{"formula": "BaK3MgSi", "sg": "P4/nmm", "xc": "r2SCAN, with faces that a learned potential relaxed and DFT didn't", "energy of formation of a 5 nm nanocrystal based on surface slabs optimised with an ML potential instead of DFT [eV per atom]": -0.086}